Computed values

Formula & Space group & Theory & Theoretical band gap [eV] \\
\hline
NbO$_2$Br & Pnma, no. 62 & HSE06 & 2.72 \\